First-principles data

crystal	symmetry	theory	n-type pinning energy below the CBM [eV]	p-type dopability limit above the valence band edge [eV]
diamond-cubic Ge	Fd-3m	the study of doping limits (r2SCAN, against HSE06's band edges)	-0.43	-1.67